DFT results

## reaction Ti(N(CH3)2)2(C2H5)Cl* + H* → Ti(N(CH3)2)2Cl* + C2H6* on Al-terminated γ-TiAl(110)
rev-vdW-DF2 results
Ti-C distance in the transition state (breaking bond): 2.30 Å
C-H distance in the transition state (forming bond): 1.58 Å
magnitude of the transition state's imaginary frequency (rigid slab): 975 cm-1
net Bader charge on the adsorbate in the transition state: -1.56 e
zero-point correction to the forward barrier: -0.05 eV

## Ti–ring bond cleavage on Al-terminated Al3Ti(110) (Ti(cyclo[CCHCHCHCHCH])* → Ti* + cyclo[CCHCHCHCHCH]*)
rev-vdW-DF2 results
remark: the saddle has no imaginary mode on a rigid slab; the program warned about an electronic state
Ti-C distance in the transition state (breaking bond): 4.33 Å
net Bader charge on the adsorbate in the transition state: -0.48 e
zero-point correction to the forward barrier: 0.00 eV

## reaction Ti(cyclo[CCHCHCHCH])* → Ti* + cyclo[CCHCHCHCH]* on Si-terminated C54-TiSi2(111) precovered with 8.8 Si per nm², supercell area of 1.36 nm²
rev-vdW-DF2 results
remark: the surface itself rearranges; the saddle is mainly another motion than the bond's breaking
Ti-C distance in the transition state (breaking bond): 4.02 Å
magnitude of the transition state's imaginary frequency (rigid slab): 47 cm-1
net Bader charge on the adsorbate in the transition state: 0.12 e
zero-point correction to the forward barrier: -0.08 eV

## reaction Ti(Cp)* → Ti* + (Cp)* on Si-terminated TiSi(210) (axes b < c < a)
rev-vdW-DF2 results
remark: DFT didn't follow the whole path
Ti-C distance in the transition state (breaking bond): 2.40 Å
magnitude of the transition state's imaginary frequency (rigid slab): 74 cm-1
net Bader charge on the adsorbate in the transition state: 0.27 e
zero-point correction to the forward barrier: -0.04 eV

## the reaction TiCp2* + H* → Ti(Cp)* + CpH* on N/Ti-terminated TiN(100)
rev-vdW-DF2 results
remark: the saddle is only one stage's, and another may be higher; DFT didn't follow the whole path
Ti-C distance in the transition state (breaking bond): 2.31 Å
C-H distance in the transition state (forming bond): 1.35 Å
magnitude of the transition state's imaginary frequency (rigid slab): 1221 cm-1
net Bader charge on the adsorbate in the transition state: 0.19 e
zero-point correction to the forward barrier: -0.08 eV